First-principles data

With HISS, we obtain for Si dangling bond back-bonded to two Si and one O near the interface of the HfO₂/SiO₂/Si(001) stack (0.6 Å into the Si from interface 1, the upper (001) face of Si against SiO2, total charge 0, reaction: Si• + H2O → Si-OH + H) (remark: one path at one site in one model; the released atom ends up bonded, not free; an end point may not be fully relaxed; the path dips below its end; not checked against measurements) an energy of the final state with respect to the neutral dangling bond plus free H₂O of -0.06 eV. With r2SCAN+rVV10, we obtain for a near-interfacial Si DB (back bonds to 2 O and 1 Si) in the SiO₂/Si₀.₇₅Ge₀.₂₅(110) structure with Si₀.₇₅Ge₀.₂₅ constrained in-plane to the Si lattice (1.4 Å into the amorphous SiO2 from interface 1, total charge 0, reaction: Si• + H2O → Si-OH + H) (remark: one path at one site in one model; the released atom ends up bonded, not free; an end point may not be fully relaxed; not checked against measurements) an energy of the final state with respect to the neutral dangling bond plus free H₂O of -1.15 eV. With r²SCAN, we obtain for a Ga dangling bond with two As and one O back-bond near the Al₂O₃/Ga-terminated GaAs(001) interface (0.5 Å into the GaAs from interface 2, the lower cation-terminated (001) face of GaAs against Al2O3, total charge 0, reaction: Ga• + H2O → Ga-OH + H) (remark: one path at one site in one model; the released atom ends up bonded, not free; the products have a lower arrangement; not checked against measurements) an energy of the final state with respect to the neutral dangling bond plus free H₂O of -0.12 eV.